Task: estimate the r2SCAN result for an O atom (bonded to 1 Ga and 2 Zn; to 1 In, 1 Ga and 1 Zn without the defect; 3.02 Å from the defect) at interstitial H (charge -1; as a hydroxyl; nearest metals Zn at 2.4 Å, Ga at 2.5 Å, In at 2.7 Å, In at 2.7 Å and In at 2.7 Å) in amorphous In-Ga-Zn-O (In:Ga:Zn = 2:1:3) (remark: such values missed their lab check; a learned potential made the glass; metals trap two of the electrons, and in HSE06 such forms are almost never as stable as charge +1; includes a lasting rearrangement of the glass).
Answer: ¹⁷O C_Q -1.61 MHz and asymmetry parameter η of the electric field gradient tensor 0.55

Q: What does transition-state theory on optB88-vdW//r²SCAN+rVV10 give for MoCl5 adsorbed on a full inhibitor layer of CF3COOH (bound by CF3COOH + OH* → C2O2F3* + H2O; 3.6 per nm²) on OH-terminated amorphous Al2O3 (7.2 OH nm⁻²) (slab cell with a surface area of 1.11 nm²) (remark: not checked against measurements; one patch of a glass that a learned potential made; the slab has a lower form; with estimated vibrations)?
A: The 250 °C rate constant for desorption as the intact molecule, as log10(k/s⁻¹) is 11.1 and the 400 °C rate constant for desorption as the intact molecule, as log10(k/s⁻¹) is 13.0.